Computed values

1. bare Ru(0001) surface, surface Ru atom (bonded to H and 9 Ru, and to C of the adsorbate; level with the adsorbate-free surface's top heavy atom; one of 5 alike) beside intact adsorbed (2,4-dimethylpentadienyl)(ethylcyclopentadienyl)ruthenium, areal coverage of 0.99 per square nanometer: r2SCAN on r2SCAN+rVV10 geometries (remark: partly dissociated, with a bond stretched by over 18%) Bader charge of Ru (ground state) 0.04 e, Bader charge of Ru (with the core hole, counting its charge) -0.24 e, range of the initial-state Ru 3d5/2 shifts over the like atoms (highest less lowest) 0.07 eV